First-principles data

Task: estimate the the RPA on formation and cohesion (on PBEsol's orbitals) result for tetragonal Li13Pd3 (space group P4/mmm).
Answer: ΔEf^RPA -0.20 eV atom⁻¹ and RPA cohesive energy 2.06 eV atom⁻¹

Task: estimate the the RPA on formation and cohesion (on PBE's orbitals) result for ZrNCl (space group R-3m).
Answer: ΔEf^RPA -1.95 eV atom⁻¹ and RPA cohesive energy 5.87 eV atom⁻¹

Q: What does the RPA on formation and cohesion (on PBEsol's orbitals) give for NiCuAl2 (space group Fm-3m)?
A: The ΔEf^RPA is -0.42 eV atom⁻¹.

Task: estimate the the RPA on formation and cohesion (on PBEsol's orbitals) result for hexagonal LaPdSb (space group P6_3mc).
Answer: ΔEf^RPA -1.21 eV atom⁻¹

Q: What does the RPA on formation and cohesion (on PBEsol's orbitals) give for CsAgH2 (space group Fd-3m)?
A: The ΔEf^RPA is -0.07 eV atom⁻¹ and the RPA cohesive energy is 2.08 eV atom⁻¹.

Q: What does the RPA on formation and cohesion (on PBEsol's orbitals) give for BaZn2P2 (space group I4/mmm)?
A: The ΔEf^RPA is -0.78 eV atom⁻¹ and the RPA cohesive energy is 2.91 eV atom⁻¹.

Q: What does the RPA on formation and cohesion (on PBEsol's orbitals) give for (ClOF3)2(Cl2) (space group P-1)?
A: The ΔEf^RPA is -0.23 eV atom⁻¹ and the RPA cohesive energy is 1.28 eV atom⁻¹.

Q: What does the RPA on formation and cohesion (on PBEsol's orbitals) give for CaMg2N2 (space group P-3m1)?
A: The ΔEf^RPA is -0.92 eV atom⁻¹ and the RPA cohesive energy is 3.70 eV atom⁻¹.

Measurements on TiS (NiAs type, P63/mmc) find a formation enthalpy of -271.96 kJ/mol (298 K).
Task: estimate the the RPA on formation and cohesion (on PBE's orbitals) result for hexagonal TiS (space group P-6m2).
Answer: ΔEf^RPA -1.61 eV atom⁻¹ and RPA cohesive energy 5.18 eV atom⁻¹

Task: estimate the the RPA on formation and cohesion (on PBEsol's orbitals) result for orthorhombic BeGeN2 (space group Pna2_1).
Answer: ΔEf^RPA -0.72 eV atom⁻¹ and RPA cohesive energy 4.84 eV atom⁻¹

Q: What does the RPA on formation and cohesion (on PBEsol's orbitals) give for Ni2In-type Zr2Al (remark: from hcp Zr)?
A: The ΔEf^RPA is -0.38 eV atom⁻¹.